Calculated properties

Formula  Symmetry  Case  Method  Total magnetic moment per atom [Bohr magnetons per atom]
Ru<sub>2</sub>BaO<sub>8</sub> (110) surface  C2/m, monoclinic  9.4 Å slab  DFT (PBEsol)  0.18